Simulation summary

In experiments on Rb3Sb (cubic, Li3Bi type, Fm-3m), the band gap is 1.0 eV (p-type). At the LDA (VWN) level, hexagonal rubidium antimonide shows a calculated energy band gap of 0.00 eV.
At the PBE level, Ti2CN (space group No. 123) (biaxial ε∥ = +1%, (100) plane) shows a mean atomic volume of 10.0 Å³ per atom.
According to PBE, MgSiAs2 (space group R-3m) (+1% biaxial strain in the (0001) plane) has a lowest zone-center optical phonon frequency (negative if imaginary) of 116.2 cm-1.
At the PBEsol level, TiWO5 (space group No. 6) shows an E_form of -2.47 eV atom⁻¹.
At the r²SCAN+D3(BJ)-ATM level, ZrSiC2 (space group No. 156) (biaxial ε∥ = -1.6%, (0001) plane) shows a calculated energy band gap of 1.06 eV.
According to LDA, Cd3S2Se (space group I4/mmm) has an E_form of -0.60 eV atom⁻¹.
At the LDA level, CuPt-ordered In2PAs (space group R3m) shows an E_form of -0.21 eV atom⁻¹.
At the PBEsol level, titanium(III) oxyfluoride (TiOF) (space group No. 166) (remark: doubtful) shows a lattice constant c of 17.31 Å.